{"compound": "Ba2GeO4", "space_group": "I4/mmm", "system": "(001) surface, 19.4 Å film", "method": "HSE06", "computed smallest direct gap [eV]": 3.405}
{"compound": "Ag2InGaSeTe3", "space_group": "P1", "method": "r2SCANh", "remark": "doubtful: it includes the strain energy of another functional's geometry", "energy of mixing from Ag2Ga2SeTe3 and Ag2In2SeTe3 in the C2 structure [meV/atom]": 1.388}